First-principles data

Formula & Space group & System & Theory & Remark & p-projected spin magnetization within the atom's PAW sphere [electrons] \\
\hline
monoclinic HfO2 & P21/c & Fe on Hf's site, charge +2, spin 3, about C1 symmetry, nucleus: O with 1 Fe at 2.21 Å and 2 Hf at 2.22 to 2.26 Å, 2.21 Å from the atom with the most spin & HSE06 & a lower, rearranged state exists & 0.764 \\
monoclinic HZO (HfZrO4) & Pc & nitrogen incorporated on the oxygen sublattice, polar orthorhombic phase, Hf and Zr in alternate (001) planes, charge +2, spin 1/2, on the O site with 2 Hf and 1 Zr at a mean 2.11 Å, about C1 symmetry, nucleus: O with 1 N at 1.38 Å, 2 Hf at 2.21 to 2.29 Å and 1 Zr at 2.45 Å, 1.38 Å from the atom with the most spin & HSE06 & - & 0.103 \\
w-aluminum nitride & - & aluminum vacancy defect, charge -1, spin 1, about Cs symmetry, nucleus: N with 3 Al at 1.87 to 1.89 Å, with the most spin, mean of 2 alike & HSE06 & - & 0.495 \\
Si2N2O & Cmc21 & N on O's site next to a vacancy of O, charge 0, spin 1/2, about Cs symmetry, nucleus: N with 3 Si at 1.72 to 1.73 Å, 2.74 Å from the atom with the most spin, mean of 2 alike & HSE06 & - & 0.021 \\